Relaxed structures from a DFT study of B on In's site next to interstitial H in InP (F-43m)

They can include metastable forms, forms that only their symmetry keeps from distorting, and reference structures, such as a clean host or a free molecule. Many lattices were held, and may come from another functional. Learned potentials proposed many of the starting structures, and made any amorphous part.

A supercell with the defect (1 B, 255 In and 256 P atoms), relaxed in r2SCAN:
512
Lattice="0 0 23.6267 0 23.6271 0 -23.6271 0 0" pbc="T T T"
In -17.721 -0.002 0
In -5.906 -0.002 0
In -8.869 2.944 0
In -2.944 2.944 0
In -20.671 2.951 -0.001
In -14.77 2.951 0.001
In -17.72 5.906 0
In -11.816 5.906 0
In -5.907 5.907 0
In 0.002 5.906 0
In -20.67 8.862 0
In -14.77 8.862 -0.001
In -8.869 8.869 0
In -2.944 8.869 0
In -17.72 11.817 0
In -5.906 11.816 0
In -23.585 11.856 0.01
In -8.862 14.77 -0.001
In -2.951 14.77 0.001
In -14.874 14.875 0.005
B -17.719 17.719 0.001
In -11.817 17.72 0
In -5.906 17.72 0
In 0.002 17.72 0
In -20.566 20.566 0.005
In -8.862 20.67 0
In -2.951 20.671 -0.001
In -11.856 23.585 0.01
P -18.921 16.52 1.201
P -16.519 18.921 1.201
P -22.147 1.47 1.472
P -16.243 1.474 1.477
P -10.359 1.455 1.468
P -4.429 1.475 1.476
P -19.197 4.43 1.476
P -13.29 4.429 1.476
P -7.388 4.426 1.475
P -1.475 4.429 1.476
P -22.15 7.384 1.476
P -16.244 7.382 1.476
P -10.339 7.384 1.476
P -4.426 7.388 1.475
P -19.198 10.341 1.477
P -13.294 10.343 1.473
P -7.384 10.339 1.476
P -1.455 10.359 1.467
P -16.248 13.297 1.473
P -10.344 13.294 1.473
P -4.429 13.29 1.476
P -22.077 13.364 1.457
P -13.297 16.248 1.473
P -7.382 16.244 1.476
P -1.474 16.243 1.477
P -22.144 19.193 1.472
P -10.341 19.198 1.477
P -4.43 19.197 1.476
P -19.193 22.144 1.472
P -13.364 22.077 1.456
P -7.384 22.15 1.476
P -1.47 22.147 1.472
In -17.715 14.875 2.846
In -20.566 17.726 2.846
In -14.874 17.715 2.846
In -17.726 20.566 2.846
In -23.624 8.866 2.95
In -17.721 8.862 2.95
In -20.668 11.833 2.948
In -23.608 14.773 2.947
In -11.833 20.668 2.948
In -14.773 23.608 2.947
In -8.866 23.624 2.95
In -2.949 -0.002 2.95
In -11.816 2.947 2.95
In 0.002 2.949 2.95
In -17.719 2.951 2.951
In -5.907 2.951 2.953
In -20.674 5.907 2.953
In -14.767 5.906 2.953
In -8.862 5.906 2.953
In -2.951 5.907 2.953
In -11.815 8.864 2.95
In -5.906 8.862 2.953
In -14.769 11.819 2.952
In -8.864 11.815 2.95
In -2.947 11.816 2.95
In -11.82 14.768 2.952
In -5.906 14.767 2.953
In -8.862 17.721 2.95
In -2.951 17.72 2.951
In -23.621 20.672 2.951
In -5.907 20.674 2.953
In -20.672 23.621 2.952
P -19.193 1.47 4.427
P -13.297 1.465 4.423
P -7.387 1.473 4.428
P -1.475 1.475 4.429
P -22.149 4.427 4.429
P -16.244 4.429 4.43
P -10.34 4.427 4.428
P -4.43 4.43 4.43
P -19.196 7.384 4.429
P -13.292 7.386 4.429
P -7.383 7.383 4.43
P -1.473 7.387 4.428
P -22.143 10.348 4.423
P -16.248 10.343 4.427
P -10.339 10.339 4.429
P -4.427 10.34 4.428
P -13.29 13.29 4.431
P -7.386 13.292 4.429
P -1.465 13.297 4.423
P -19.177 13.364 4.356
P -16.248 16.248 4.424
P -10.343 16.248 4.426
P -4.429 16.244 4.43
P -22.077 16.264 4.356
P -19.193 19.193 4.423
P -13.364 19.177 4.356
P -7.384 19.196 4.429
P -1.47 19.193 4.427
P -16.264 22.077 4.356
P -10.348 22.143 4.423
P -4.427 22.149 4.429
P -22.151 22.151 4.431
In -5.907 -0.002 5.904
In 0.001 -0.001 5.907
In -20.671 2.949 5.905
In -14.77 2.947 5.904
In -8.862 2.951 5.906
In -2.952 2.952 5.905
In -17.721 5.906 5.905
In -11.815 5.907 5.905
In -5.907 5.907 5.907
In 0.002 5.907 5.904
In -20.67 8.866 5.903
In -14.77 8.864 5.905
In -8.862 8.862 5.904
In -2.951 8.862 5.906
In -23.624 11.817 5.903
In -11.814 11.814 5.906
In -5.907 11.815 5.905
In -17.73 11.856 5.864
In -20.668 14.773 5.887
In -14.768 14.768 5.901
In -8.864 14.77 5.905
In -2.947 14.77 5.904
In -23.585 17.711 5.864
In -17.72 17.72 5.903
In -11.856 17.73 5.864
In -5.906 17.721 5.904
In -20.672 20.672 5.901
In -14.773 20.668 5.887
In -8.866 20.67 5.903
In -2.949 20.671 5.905
In -17.711 23.585 5.864
In -11.817 23.624 5.903
P -22.149 1.475 7.382
P -16.253 1.455 7.361
P -10.34 1.473 7.38
P -4.431 1.475 7.382
P -19.197 4.429 7.381
P -13.292 4.427 7.38
P -7.384 4.43 7.382
P -1.475 4.431 7.382
P -22.148 7.387 7.379
P -16.245 7.384 7.381
P -10.338 7.384 7.382
P -4.43 7.384 7.382
P -13.292 10.339 7.381
P -7.384 10.338 7.382
P -1.473 10.34 7.38
P -19.188 10.359 7.361
P -22.143 13.297 7.372
P -16.248 13.294 7.377
P -10.339 13.292 7.381
P -4.427 13.292 7.38
P -19.198 16.243 7.38
P -13.294 16.248 7.377
P -7.384 16.245 7.381
P -1.455 16.253 7.361
P -22.147 19.193 7.377
P -16.243 19.198 7.379
P -10.359 19.188 7.361
P -4.429 19.197 7.381
P -19.193 22.147 7.377
P -13.297 22.143 7.372
P -7.387 22.148 7.379
P -1.475 22.149 7.382
In -20.67 -0.002 8.857
In -8.862 -0.002 8.858
In -2.952 -0.002 8.858
In -17.721 2.944 8.851
In -11.814 2.951 8.859
In -5.907 2.953 8.86
In 0.002 2.952 8.858
In -20.674 5.907 8.858
In -14.767 5.906 8.858
In -8.861 5.907 8.859
In -2.953 5.907 8.86
In -17.72 8.869 8.851
In -11.816 8.862 8.858
In -5.907 8.861 8.859
In 0.002 8.862 8.858
In -20.67 11.817 8.854
In -14.77 11.815 8.857
In -8.862 11.816 8.858
In -2.951 11.814 8.859
In -23.624 14.77 8.854
In -17.721 14.77 8.858
In -11.815 14.77 8.857
In -5.906 14.767 8.858
In -20.67 17.72 8.858
In -14.77 17.721 8.858
In -8.869 17.72 8.851
In -2.944 17.721 8.851
In -17.72 20.67 8.858
In -11.817 20.67 8.854
In -5.907 20.674 8.858
In 0.002 20.67 8.857
In -14.77 23.624 8.854
P -19.196 1.475 10.336
P -13.292 1.473 10.333
P -7.384 1.475 10.336
P -1.476 1.476 10.337
P -22.151 4.431 10.337
P -16.245 4.426 10.332
P -10.338 4.43 10.336
P -4.43 4.431 10.337
P -19.196 7.388 10.332
P -13.29 7.383 10.337
P -7.383 7.383 10.337
P -1.475 7.384 10.336
P -22.148 10.341 10.333
P -16.245 10.339 10.336
P -10.338 10.338 10.336
P -4.43 10.338 10.336
P -19.196 13.291 10.336
P -13.291 13.292 10.334
P -7.383 13.29 10.337
P -1.473 13.292 10.333
P -22.15 16.245 10.336
P -16.244 16.244 10.338
P -10.339 16.245 10.336
P -4.426 16.245 10.332
P -19.197 19.197 10.338
P -13.291 19.196 10.336
P -7.388 19.196 10.332
P -1.475 19.196 10.336
P -22.149 22.149 10.334
P -16.245 22.15 10.336
P -10.341 22.148 10.333
P -4.431 22.151 10.337
In -17.72 -0.002 11.814
In -11.816 -0.002 11.813
In -5.907 0 11.813
In 0.002 -0.002 11.813
In -20.674 2.952 11.814
In -14.767 2.951 11.813
In -8.86 2.953 11.813
In -2.953 2.953 11.813
In -17.72 5.907 11.813
In -11.813 5.907 11.813
In -5.907 5.907 11.813
In 0 5.907 11.813
In -20.674 8.862 11.813
In -14.767 8.862 11.814
In -8.861 8.861 11.813
In -2.953 8.86 11.813
In -17.721 11.816 11.814
In -11.815 11.815 11.813
In -5.907 11.813 11.813
In 0.002 11.816 11.813
In -20.674 14.767 11.813
In -14.767 14.767 11.815
In -8.862 14.767 11.814
In -2.951 14.767 11.813
In -17.72 17.72 11.814
In -11.816 17.721 11.814
In -5.907 17.72 11.813
In 0.002 17.72 11.814
In -20.673 20.673 11.815
In -14.767 20.674 11.813
In -8.863 20.674 11.813
In -2.952 20.674 11.814
P -22.149 1.473 13.293
P -16.244 1.475 13.291
P -10.338 1.475 13.289
P -4.43 1.476 13.29
P -19.195 4.426 13.294
P -13.29 4.43 13.29
P -7.383 4.431 13.29
P -1.476 4.43 13.29
P -22.151 7.384 13.29
P -16.245 7.388 13.294
P -10.338 7.384 13.291
P -4.43 7.383 13.29
P -19.197 10.339 13.291
P -13.292 10.34 13.293
P -7.384 10.338 13.291
P -1.475 10.338 13.289
P -22.149 13.291 13.293
P -16.244 13.29 13.291
P -10.34 13.292 13.293
P -4.43 13.29 13.29
P -19.197 16.244 13.29
P -13.29 16.244 13.291
P -7.388 16.245 13.294
P -1.475 16.244 13.291
P -22.15 19.196 13.291
P -16.244 19.197 13.29
P -10.339 19.197 13.291
P -4.426 19.195 13.294
P -13.291 22.149 13.293
P -1.473 22.149 13.293
P -19.196 22.15 13.291
P -7.384 22.151 13.29
In -14.77 -0.001 14.771
In -8.862 -0.002 14.768
In -2.952 0 14.768
In -17.72 2.944 14.776
In -11.815 2.952 14.768
In -5.907 2.953 14.767
In 0 2.952 14.768
In -20.674 5.907 14.768
In -14.767 5.907 14.769
In -8.86 5.907 14.767
In -2.953 5.907 14.767
In -17.721 8.869 14.776
In -11.814 8.862 14.769
In -5.907 8.86 14.767
In 0.002 8.862 14.768
In -20.671 11.815 14.771
In -14.77 11.816 14.773
In -8.862 11.814 14.769
In -2.952 11.815 14.768
In -17.72 14.77 14.769
In -11.816 14.77 14.773
In -5.907 14.767 14.769
In 0.002 14.77 14.771
In -20.671 17.721 14.769
In -14.77 17.72 14.769
In -8.869 17.721 14.776
In -2.944 17.72 14.776
In -23.624 20.671 14.773
In -17.721 20.671 14.769
In -11.815 20.671 14.771
In -5.907 20.674 14.768
In -20.671 23.624 14.772
P -13.291 1.475 16.245
P -7.383 1.476 16.244
P -1.474 1.474 16.246
P -22.149 4.427 16.247
P -16.244 4.429 16.245
P -10.338 4.431 16.245
P -4.43 4.43 16.244
P -19.196 7.384 16.245
P -13.292 7.387 16.247
P -7.384 7.384 16.245
P -1.476 7.383 16.244
P -22.149 10.338 16.245
P -10.34 10.34 16.247
P -4.431 10.338 16.245
P -7.387 13.292 16.247
P -1.475 13.291 16.245
P -16.243 16.243 16.246
P -4.429 16.244 16.245
P -19.198 19.198 16.246
P -7.384 19.196 16.245
P -10.338 22.149 16.245
P -4.427 22.149 16.247
P -19.188 1.455 16.265
P -16.253 10.359 16.265
P -19.193 13.294 16.25
P -13.297 13.297 16.255
P -22.147 16.248 16.25
P -10.359 16.253 16.265
P -13.294 19.193 16.25
P -1.455 19.188 16.265
P -22.143 22.143 16.255
P -16.248 22.147 16.25
In -11.813 -0.001 17.721
In -5.907 -0.002 17.722
In -20.671 2.947 17.723
In -14.77 2.949 17.722
In -8.862 2.952 17.722
In -2.952 2.952 17.72
In -17.72 5.906 17.722
In -11.816 5.907 17.722
In -5.907 5.907 17.72
In 0.002 5.907 17.722
In -20.67 8.863 17.722
In -14.77 8.866 17.723
In -8.862 8.862 17.722
In -2.952 8.862 17.722
In -11.817 11.817 17.724
In -5.907 11.816 17.722
In 0.001 11.813 17.721
In -20.672 14.769 17.726
In -14.773 14.773 17.739
In -8.866 14.77 17.723
In -2.949 14.77 17.722
In -17.721 17.72 17.722
In -5.906 17.72 17.722
In -20.668 20.668 17.739
In -14.769 20.672 17.726
In -8.863 20.67 17.722
In -2.948 20.671 17.723
In -23.624 23.624 17.724
In -17.711 11.856 17.763
In -23.585 17.73 17.763
In -11.856 17.711 17.763
In -17.73 23.585 17.763
P -22.143 1.465 19.204
P -16.248 1.47 19.2
P -10.338 1.475 19.198
P -4.427 1.473 19.198
P -19.196 4.429 19.197
P -13.291 4.427 19.198
P -7.384 4.431 19.197
P -1.473 4.427 19.198
P -22.149 7.386 19.198
P -16.245 7.384 19.198
P -10.341 7.387 19.199
P -4.431 7.384 19.197
P -19.193 10.344 19.2
P -13.297 10.348 19.204
P -7.387 10.341 19.199
P -1.475 10.338 19.198
P -22.151 13.29 19.196
P -10.348 13.297 19.204
P -4.427 13.291 19.198
P -19.193 16.248 19.203
P -7.384 16.245 19.198
P -1.47 16.248 19.2
P -16.248 19.193 19.203
P -10.344 19.193 19.2
P -4.429 19.196 19.197
P -7.386 22.149 19.198
P -1.465 22.143 19.204
P -13.29 22.151 19.196
P -16.264 13.364 19.27
P -13.364 16.264 19.27
P -22.077 19.177 19.27
P -19.177 22.077 19.27
In -8.863 -0.002 20.677
In -23.625 2.947 20.676
In -11.815 2.949 20.676
In -17.721 2.951 20.676
In -5.907 2.952 20.673
In -20.673 5.905 20.674
In -14.767 5.907 20.674
In -8.863 5.907 20.673
In -2.952 5.907 20.673
In -17.72 8.862 20.677
In -11.817 8.866 20.677
In -5.907 8.863 20.673
In 0.002 8.863 20.677
In -20.672 11.819 20.675
In -14.772 11.833 20.679
In -8.866 11.817 20.677
In -2.949 11.815 20.676
In -23.621 14.769 20.675
In -11.833 14.773 20.679
In -5.907 14.767 20.674
In -8.862 17.72 20.677
In -2.951 17.721 20.676
In -23.608 20.668 20.679
In -11.819 20.672 20.675
In -5.905 20.673 20.674
In -20.668 23.608 20.679
In -14.769 23.621 20.675
In -2.947 23.625 20.676
In -17.726 14.875 20.781
In -20.566 17.716 20.781
In -14.875 17.726 20.781
In -17.716 20.566 20.781
P -19.198 1.474 22.149
P -16.243 10.341 22.149
P -10.341 16.243 22.149
P -1.474 19.198 22.149
P -13.294 1.47 22.154
P -7.384 1.475 22.151
P -1.455 1.455 22.159
P -22.15 4.429 22.151
P -16.244 4.43 22.15
P -10.339 4.429 22.15
P -4.426 4.426 22.152
P -19.197 7.382 22.15
P -13.291 7.384 22.151
P -7.388 7.388 22.151
P -1.475 7.384 22.151
P -22.147 10.344 22.154
P -4.429 10.339 22.15
P -10.359 10.359 22.159
P -19.193 13.297 22.154
P -7.384 13.291 22.151
P -1.47 13.294 22.154
P -13.364 13.364 22.17
P -22.144 16.248 22.154
P -4.43 16.244 22.15
P -13.296 19.193 22.154
P -7.382 19.197 22.151
P -22.077 22.077 22.17
P -16.248 22.144 22.154
P -10.344 22.147 22.154
P -4.429 22.15 22.151
P -16.519 16.52 22.426
P -18.92 18.92 22.427
In -11.856 11.856 23.617
In -20.566 14.875 23.621
In -14.875 20.566 23.62
In -23.585 23.585 23.617
